Relaxed structures from a DFT study of Te on P's site at the In core of the 30° Shockley partial in InP (F-43m)

They can include metastable forms and reference structures, such as a clean host or a free molecule. Learned potentials proposed many of the starting structures, and made any amorphous part.

The defect in the dipole's cell (In288P287Te, charge +3), relaxed in r2SCAN:
576
Lattice="22.3452 -20.4671 0.9988 21.172 20.4671 -0.9253 0 0 16.707" pbc="T T T"
P 13.007 9.777 -0.395
In 27.533 7.247 -0.251
P 27.51 9.793 -0.255
In 15.435 10.618 -0.272
In 29.907 10.65 -0.341
P 15.468 13.187 -0.253
P 17.892 6.389 -0.222
P 25.138 6.383 -0.186
In 20.307 7.231 -0.186
P 20.282 9.785 -0.207
In 22.693 10.634 -0.203
P 22.698 13.189 -0.168
In 17.894 14.036 -0.177
In 25.103 14.043 -0.202
P 22.804 2.97 -0.095
In 17.963 3.838 -0.148
In 25.194 3.834 -0.116
P 17.964 16.599 -0.087
P 25.129 16.595 -0.122
In 20.394 17.469 -0.065
In 15.857 0.443 0.041
In 22.94 0.421 0.045
P 13.521 -0.479 0.142
P 27.747 -0.465 0.069
P 18.297 -3.827 0.21
In 20.702 -2.98 0.181
In 30.031 0.554 0.207
In 13.548 -3.031 0.293
In 27.994 -3.022 0.28
P 30.522 -7.253 0.41
In 11.176 -6.559 0.48
In 32.954 -6.416 0.525
P 11.226 -4.046 0.492
P 32.991 -3.818 0.453
P 8.738 -7.28 0.618
In 6.347 -3.002 0.733
In 35.445 -3.029 0.811
P 6.393 -0.441 0.868
In 4.061 0.47 0.986
P 42.954 -0.439 1.095
P 35.72 -0.458 1.163
In 40.57 0.435 1.16
P 4.407 3.003 1.238
In 6.861 3.827 1.303
P 6.92 6.384 1.424
In 36 3.947 1.462
P 35.979 6.474 1.534
P 9.974 -0.636 1.629
In 33.561 0.681 1.566
In 9.359 7.187 1.625
P 11.892 2.919 1.72
P 33.575 3.158 1.69
In 31.147 7.298 1.708
P 31.135 9.836 1.731
In 11.798 10.63 1.683
P 14.244 6.378 1.771
P 28.752 6.435 1.844
P 16.654 9.784 1.826
In 26.303 10.641 1.84
In 14.301 3.821 1.85
In 28.768 3.901 1.91
P 21.519 6.381 1.91
In 16.666 7.224 1.857
In 23.923 7.235 1.9
P 23.9 9.787 1.884
In 19.073 10.63 1.881
P 19.094 13.189 1.912
P 26.303 13.192 1.871
In 21.509 14.044 1.93
P 19.178 2.977 1.962
P 26.41 2.974 1.978
In 21.583 3.828 1.981
P 21.569 16.602 2.017
In 23.981 17.471 1.992
P 24.16 -0.445 2.145
In 12.243 0.409 2.145
In 19.343 0.43 2.144
In 26.537 0.424 2.145
In 21.952 -16.611 2.236
P 16.946 -0.426 2.19
P 31.41 -0.434 2.17
P 19.536 -17.475 2.277
P 22.009 -14.055 2.328
In 24.428 -13.208 2.338
In 21.994 -6.391 2.346
P 21.928 -3.836 2.274
In 17.101 -2.977 2.303
In 24.336 -2.998 2.292
In 17.224 -13.167 2.379
P 17.205 -10.622 2.417
P 24.446 -10.648 2.374
In 19.617 -9.782 2.371
In 26.867 -9.814 2.425
P 19.584 -7.23 2.359
P 26.858 -7.247 2.399
In 14.753 -6.396 2.444
P 14.709 -3.843 2.408
P 29.243 -3.843 2.395
In 29.281 -6.421 2.481
In 9.962 -3.098 2.474
In 31.663 -3.016 2.465
P 31.726 -10.701 2.574
In 12.376 -9.802 2.558
P 12.357 -7.259 2.605
P 34.172 -7.256 2.635
In 7.531 -6.428 2.711
In 36.604 -6.428 2.828
P 7.558 -3.88 2.771
In 7.825 0.429 2.799
P 36.656 -3.852 2.913
In 39.106 -3.012 3.001
P 2.975 -0.438 3.093
In 0.593 0.44 3.148
P 39.301 -0.447 3.212
In 36.95 0.484 3.282
P 8.136 2.928 3.376
P 37.11 3.023 3.542
In 34.783 7.286 3.648
In 10.593 3.717 3.749
P 10.585 6.301 3.735
In 32.318 3.959 3.795
P 32.362 6.481 3.787
In 13.002 7.195 3.845
P 13.011 9.771 3.789
In 29.92 10.674 3.824
In 27.53 7.271 3.934
P 27.518 9.816 3.922
In 15.433 10.624 3.906
P 15.46 13.195 3.927
P 15.525 2.969 3.975
P 29.984 3.012 3.99
In 17.948 3.818 4.035
P 17.886 6.375 3.957
P 25.141 6.39 3.988
In 20.301 7.225 3.993
P 20.285 9.782 3.97
In 22.696 10.638 3.976
P 22.715 13.196 4.008
In 17.888 14.036 4
In 25.123 14.059 3.973
P 22.804 2.974 4.078
In 25.192 3.841 4.056
P 17.947 16.599 4.089
P 25.191 16.618 4.053
In 20.373 17.463 4.111
P 27.779 -0.451 4.236
P 20.572 -0.438 4.222
In 15.659 0.425 4.241
In 22.953 0.425 4.217
In 30.13 0.48 4.217
P 23.134 -17.472 4.323
In 25.558 -16.612 4.334
In 18.361 -16.596 4.375
P 25.628 -14.056 4.431
In 20.81 -13.194 4.421
P 23.209 -7.238 4.442
P 18.316 -3.838 4.384
P 25.568 -3.844 4.398
In 20.715 -2.989 4.357
P 13.221 -0.434 4.37
P 18.394 -14.044 4.46
In 28.054 -13.218 4.503
P 28.087 -10.654 4.524
P 20.815 -10.638 4.459
In 16.004 -9.789 4.518
In 23.231 -9.796 4.459
P 15.973 -7.242 4.515
In 18.377 -6.39 4.45
In 25.627 -6.406 4.476
In 13.476 -2.983 4.475
In 27.981 -3.006 4.456
P 13.6 -10.648 4.612
In 30.515 -9.824 4.642
P 30.525 -7.243 4.59
P 32.973 -3.774 4.597
In 32.946 -6.375 4.688
In 11.113 -6.348 4.666
P 11.057 -3.762 4.685
P 8.732 -7.247 4.79
In 6.435 -2.996 4.902
In 35.425 -3.01 4.997
P 6.738 -0.438 4.992
In 4.297 0.429 5.127
P 35.694 -0.438 5.346
P 42.868 -0.442 5.266
In 40.489 0.44 5.326
P 4.447 2.983 5.405
In 6.887 3.813 5.461
P 6.933 6.376 5.586
In 35.989 3.943 5.662
P 35.977 6.472 5.73
In 9.365 7.192 5.793
In 33.543 0.688 5.883
P 11.842 2.884 5.928
P 33.561 3.169 5.877
In 31.131 7.314 5.881
P 31.129 9.848 5.898
In 11.796 10.648 5.854
In 14.274 3.788 6.04
P 14.233 6.352 5.954
P 28.748 6.42 6.01
In 16.657 7.212 6.033
P 16.651 9.776 5.999
In 26.299 10.641 6.018
P 19.186 2.976 6.137
P 26.397 2.974 6.147
In 28.763 3.878 6.076
P 21.521 6.38 6.086
In 23.925 7.232 6.077
P 23.899 9.784 6.061
In 19.072 10.625 6.055
P 19.097 13.186 6.082
P 26.296 13.189 6.055
In 21.512 14.045 6.1
In 23.986 17.481 6.148
In 21.59 3.828 6.158
P 21.574 16.604 6.179
P 16.964 -0.436 6.289
P 24.151 -0.446 6.318
P 31.378 -0.449 6.301
In 19.353 0.428 6.283
In 26.529 0.425 6.296
In 21.937 -16.607 6.415
P 19.519 -17.475 6.454
P 22.001 -14.053 6.504
In 24.419 -13.2 6.516
P 24.443 -10.642 6.55
P 19.581 -7.231 6.543
In 21.992 -6.393 6.527
P 14.709 -3.853 6.534
P 21.923 -3.838 6.459
In 17.1 -2.986 6.459
In 24.329 -2.997 6.47
In 17.22 -13.168 6.564
P 17.203 -10.622 6.604
In 19.615 -9.783 6.553
In 26.866 -9.81 6.604
P 26.858 -7.245 6.575
In 14.758 -6.403 6.601
P 29.244 -3.837 6.566
In 31.672 -3.013 6.645
In 12.104 0.402 6.566
P 31.729 -10.697 6.747
In 12.375 -9.809 6.693
P 12.359 -7.267 6.692
In 29.279 -6.411 6.659
P 34.165 -7.236 6.8
In 7.526 -6.442 6.9
In 9.927 -3.097 6.914
In 36.596 -6.41 7.007
P 7.528 -3.899 6.993
P 36.643 -3.835 7.096
In 39.095 -3.007 7.18
P 3 -0.425 7.175
In 7.683 0.447 7.225
In 0.608 0.44 7.252
P 39.285 -0.445 7.401
In 36.922 0.47 7.508
P 8.092 2.964 7.578
P 9.933 -0.626 7.741
P 37.103 3.014 7.73
In 34.768 7.315 7.836
In 10.562 3.737 7.945
P 10.576 6.316 7.913
In 32.31 3.988 7.977
P 32.347 6.512 7.955
In 12.998 7.201 8.018
P 13.01 9.776 7.956
In 29.905 10.654 8.003
P 17.894 6.388 8.133
In 27.529 7.253 8.106
P 20.284 9.785 8.148
P 27.508 9.798 8.097
In 15.435 10.625 8.077
P 15.468 13.195 8.092
P 15.556 2.974 8.15
P 29.977 3.02 8.15
In 17.965 3.837 8.208
In 25.196 3.831 8.238
P 25.137 6.381 8.166
In 20.309 7.23 8.17
In 22.694 10.634 8.153
P 22.699 13.189 8.186
In 17.896 14.037 8.171
In 25.103 14.043 8.153
P 25.129 16.596 8.232
In 30.085 0.481 8.309
P 22.803 2.97 8.258
P 17.965 16.599 8.253
In 20.393 17.471 8.28
P 20.535 -0.431 8.405
P 27.738 -0.449 8.387
In 15.859 0.442 8.397
In 22.933 0.419 8.392
P 23.139 -17.473 8.486
In 25.566 -16.615 8.491
In 20.699 -2.982 8.534
P 13.522 -0.478 8.497
In 18.346 -16.6 8.556
P 25.631 -14.058 8.596
P 18.394 -14.048 8.639
In 20.808 -13.197 8.601
P 20.817 -10.642 8.636
In 23.232 -9.799 8.638
P 23.21 -7.242 8.619
In 18.365 -6.382 8.629
P 18.295 -3.828 8.564
P 25.565 -3.847 8.572
In 13.549 -3.031 8.647
In 27.973 -2.998 8.619
In 28.061 -13.231 8.669
P 28.089 -10.663 8.698
In 15.99 -9.777 8.698
P 15.956 -7.226 8.697
In 25.625 -6.407 8.651
P 13.576 -10.607 8.792
In 30.515 -9.826 8.816
P 30.526 -7.245 8.764
In 11.176 -6.558 8.832
P 11.227 -4.046 8.845
P 32.98 -3.769 8.777
In 32.946 -6.364 8.862
P 8.738 -7.277 8.967
In 6.347 -3.003 9.087
In 35.427 -2.947 9.182
P 6.392 -0.442 9.219
In 4.06 0.47 9.335
P 42.951 -0.436 9.422
P 35.629 -0.395 9.543
In 40.565 0.435 9.469
P 4.408 3.003 9.591
In 6.862 3.828 9.656
In 35.942 3.916 9.843
P 6.921 6.384 9.776
P 35.976 6.456 9.896
P 9.973 -0.636 9.984
P 33.523 3.167 10.012
In 9.36 7.19 9.977
In 11.798 10.639 10.027
P 11.892 2.919 10.074
P 14.245 6.378 10.124
In 31.134 7.327 10.059
P 31.13 9.86 10.081
In 14.302 3.821 10.204
P 28.754 6.425 10.186
In 16.667 7.226 10.209
P 16.654 9.786 10.175
P 23.902 9.786 10.239
In 19.073 10.632 10.233
In 26.306 10.64 10.197
P 26.304 13.191 10.227
P 31.288 -0.466 10.35
P 19.182 2.977 10.318
P 26.418 2.976 10.33
In 21.588 3.827 10.337
In 28.788 3.883 10.25
P 21.523 6.38 10.266
In 23.928 7.233 10.256
P 19.092 13.192 10.263
In 21.508 14.047 10.282
In 23.978 17.473 10.344
P 21.565 16.605 10.366
P 16.951 -0.424 10.546
P 24.154 -0.447 10.49
In 12.243 0.409 10.499
In 19.349 0.43 10.502
In 26.53 0.424 10.462
In 33.521 0.689 10.528
P 19.528 -17.478 10.624
In 21.943 -16.613 10.586
P 21.925 -3.837 10.628
In 24.333 -2.998 10.644
P 22.006 -14.058 10.678
In 17.212 -13.172 10.738
In 24.425 -13.211 10.691
P 24.443 -10.652 10.726
In 19.615 -9.785 10.726
P 19.582 -7.232 10.712
In 21.992 -6.392 10.699
P 29.225 -3.855 10.732
In 17.103 -2.975 10.657
P 17.204 -10.626 10.772
In 26.864 -9.818 10.777
P 26.852 -7.255 10.75
In 14.755 -6.392 10.798
In 29.273 -6.425 10.831
P 14.71 -3.839 10.762
In 9.962 -3.099 10.828
In 31.633 -2.99 10.788
P 31.727 -10.699 10.924
In 12.376 -9.795 10.913
P 12.358 -7.253 10.958
P 34.175 -7.248 10.961
In 7.532 -6.431 11.065
P 7.558 -3.882 11.125
In 36.605 -6.415 11.171
P 36.664 -3.846 11.248
In 7.821 0.428 11.153
In 39.118 -3.015 11.349
P 2.97 -0.436 11.44
P 39.398 -0.464 11.545
In 0.586 0.439 11.487
In 37.031 0.385 11.61
P 8.134 2.927 11.73
P 37.101 2.966 11.889
In 34.784 7.303 11.998
In 10.592 3.717 12.102
In 32.396 4.033 12.142
P 10.584 6.301 12.087
P 32.352 6.546 12.139
P 13.008 9.773 12.136
In 13 7.197 12.195
In 29.921 10.675 12.186
In 30.038 0.514 12.325
P 15.526 2.97 12.33
P 30.036 3.051 12.326
P 17.886 6.377 12.31
P 25.149 6.388 12.344
In 20.302 7.227 12.346
In 27.544 7.257 12.286
P 20.284 9.784 12.324
P 27.523 9.806 12.277
In 15.432 10.623 12.254
In 22.696 10.639 12.329
P 15.46 13.191 12.27
In 25.122 14.06 12.328
P 22.813 2.974 12.435
In 17.949 3.82 12.389
In 25.203 3.838 12.407
P 22.713 13.198 12.361
In 17.886 14.034 12.354
P 17.95 16.595 12.443
P 25.187 16.619 12.407
In 20.374 17.463 12.464
P 27.733 -0.453 12.582
P 20.585 -0.434 12.58
In 15.661 0.426 12.596
In 22.971 0.425 12.575
P 23.13 -17.473 12.671
In 18.329 -16.612 12.721
In 25.555 -16.614 12.685
P 18.32 -3.834 12.739
In 20.719 -2.985 12.712
P 13.223 -0.433 12.724
P 18.395 -14.055 12.81
P 25.627 -14.057 12.783
In 20.807 -13.2 12.772
P 20.814 -10.643 12.811
In 23.229 -9.8 12.811
P 23.207 -7.241 12.795
In 18.381 -6.385 12.804
In 25.623 -6.409 12.825
P 25.567 -3.847 12.752
In 13.476 -2.981 12.828
In 27.981 -3.008 12.787
In 28.054 -13.22 12.856
P 28.088 -10.656 12.876
In 16.01 -9.78 12.871
P 15.978 -7.235 12.869
P 30.531 -7.242 12.937
P 33.002 -3.774 12.911
P 13.607 -10.632 12.965
In 30.516 -9.823 12.993
In 32.961 -6.377 13.017
In 11.113 -6.346 13.02
P 11.058 -3.76 13.039
P 8.732 -7.246 13.148
In 6.433 -2.997 13.255
In 35.471 -2.996 13.348
P 6.731 -0.438 13.346
In 33.823 0.793 13.288
In 4.287 0.428 13.481
P 42.895 -0.445 13.622
In 40.522 0.437 13.682
P 35.924 -0.491 13.758
P 4.442 2.982 13.757
In 6.884 3.811 13.814
P 6.931 6.374 13.94
In 35.987 3.954 13.993
P 35.995 6.484 14.072
In 9.363 7.189 14.146
P 33.595 3.152 14.201
In 31.137 7.317 14.248
In 11.796 10.644 14.204
P 11.841 2.885 14.281
P 14.231 6.354 14.306
P 31.131 9.851 14.264
In 14.272 3.79 14.392
In 28.788 3.857 14.41
P 21.523 6.381 14.439
P 28.759 6.406 14.369
In 16.655 7.214 14.385
In 23.927 7.232 14.429
P 16.648 9.777 14.352
P 23.9 9.784 14.414
In 19.069 10.626 14.409
In 26.302 10.636 14.37
P 19.093 13.187 14.439
P 26.296 13.185 14.408
P 19.188 2.978 14.49
P 26.414 2.982 14.509
In 21.592 3.829 14.509
In 21.509 14.046 14.454
P 21.571 16.605 14.536
In 23.984 17.481 14.504
P 16.969 -0.434 14.643
In 19.359 0.429 14.637
P 24.171 -0.441 14.685
Te 31.552 -0.365 14.672
In 26.549 0.44 14.661
P 19.518 -17.475 14.797
In 21.934 -16.61 14.764
P 21.93 -3.833 14.814
In 17.102 -2.983 14.813
In 24.337 -2.994 14.824
P 22.002 -14.055 14.856
In 17.233 -13.16 14.91
In 24.418 -13.203 14.868
P 24.44 -10.646 14.903
In 19.622 -9.778 14.906
P 26.849 -7.255 14.927
P 19.585 -7.226 14.897
In 21.996 -6.389 14.881
P 29.232 -3.861 14.913
P 14.71 -3.85 14.888
In 12.103 0.402 14.919
P 17.211 -10.615 14.956
In 12.376 -9.804 15.045
In 26.863 -9.819 14.956
P 12.36 -7.263 15.046
In 14.759 -6.401 14.955
In 29.27 -6.438 15.006
In 31.698 -3.214 15.002
P 31.727 -10.699 15.099
P 34.164 -7.24 15.146
In 7.526 -6.444 15.257
P 7.527 -3.9 15.347
In 9.926 -3.097 15.267
In 36.603 -6.437 15.359
P 36.668 -3.869 15.441
In 39.111 -3.007 15.539
P 2.998 -0.425 15.537
In 0.606 0.439 15.621
In 7.679 0.446 15.578
P 39.364 -0.453 15.782
In 37.017 0.48 15.844
P 8.09 2.963 15.931
P 9.931 -0.626 16.093
P 37.124 3.023 16.066
In 34.774 7.317 16.168
In 10.56 3.736 16.298
In 32.368 3.944 16.29
P 10.574 6.316 16.266
P 32.364 6.476 16.313
In 12.996 7.201 16.372
P 15.554 2.975 16.502
P 30 3.054 16.536
P 23.136 -17.473 16.84
In 25.564 -16.616 16.845
P 20.541 -0.429 16.76
In 18.366 -16.597 16.907
P 25.629 -14.06 16.95
P 25.576 -3.844 16.927
P 18.403 -14.045 16.99
In 20.816 -13.194 16.954
In 28.06 -13.234 17.024
P 20.821 -10.639 16.99
In 15.992 -9.776 17.048
In 23.235 -9.797 16.991
P 15.957 -7.226 17.05
P 23.214 -7.239 16.973
In 18.366 -6.381 16.982
In 25.629 -6.406 17.006
P 28.086 -10.667 17.052
P 13.577 -10.607 17.143
In 30.513 -9.835 17.171
